DFT results

KInS2 (I-4m2, No. 119) by r2SCAN => electron effective mass m* 0.27 m₀
Rb4ZnP2 (R-3m, No. 166) by PBEsol => electron effective mass m* 0.26 m₀
Hg2Zn2SeTe3 (P-4m2, No. 115) by r2SCAN (remark: doubtful: the gap is so narrow that the bands may be inverted) => electron effective mass m* 0.03 m₀
Sr2HfSe4 (Pbam, No. 55) by r2SCAN => electron effective mass m* 0.54 m₀
ordered PbSe0.8Te0.2 (R3m, No. 160) by r²SCAN+rVV10 => electron effective mass m* 0.35 m₀
CuAl3P2Te2 (P-4m2) by HISS => electron effective mass m* 0.40 m₀
ZnSiN2 (R3m, No. 160) by r2SCAN => electron effective mass m* 0.25 m₀
CsLi2AsBr6 (R-3, No. 148) by LDA => electron effective mass m* 0.82 m₀